Simulation summary

[AK13] Na2Li2CaP2 (R-3m): theoretical electronic band gap = 2.8 eV
[HSE06+D3] H6O2ICl (R3m), under biaxial strain of -2% in the (0001) plane: theoretical electronic band gap = 5.6 eV
[HSE06] RbPbIrH6 (P3m1), on the lattice of CsPbIrH6: theoretical electronic band gap = 2.8 eV
[HSE06] Sn6SiO8 (F-43m): theoretical electronic band gap = 2.2 eV
[HSE06] MgLaNi2Zn2 (P-3m1): theoretical electronic band gap = 0.0 eV
[SCAN+rVV10] In4SbN3 (Pm-3m): theoretical electronic band gap = 0.0 eV
[HISS] Co3NiSi8 (Pm-3m), +3% biaxial strain in the (110) plane: theoretical electronic band gap = 0.0 eV
[M06-SX] Ca3Sc4O9 (R-3): theoretical electronic band gap = 5.6 eV
[WC] ordered Ca0.75Sr0.25O (Cmmm): theoretical electronic band gap = 3.4 eV
[TASK] ZnMoO4 (P2/c), -3% biaxial strain in the (100) plane: theoretical electronic band gap = 2.9 eV; vs measured: unstrained ZnMoO4 (wolframite, P2/c): band gap = 3.22 eV
[r²SCAN] Rb2LiBi (Cmcm), under biaxial strain of -2% in the (001) plane: theoretical electronic band gap = 0.8 eV
[evGW@r²SCAN] BeZn2CdSe4 (P-42m), lattice fixed to that of BeZn2CdS4: theoretical electronic band gap = 3.6 eV
[LDA] ordered K0.25Rb0.25Li0.5I (Amm2): theoretical electronic band gap = 3.8 eV
[r²SCAN] In4GaP5 (Imm2): theoretical electronic band gap = 1.1 eV; vs measured: Ga0.2In0.8P (alloy, F-43m): band gap = 1.54 eV (single crystal, 300 K, direct, absorption)
[HSE06] YZnP (P-6m2): theoretical electronic band gap = 0.0 eV
[r²SCAN] IrSnS (P2_1/c): theoretical electronic band gap = 0.7 eV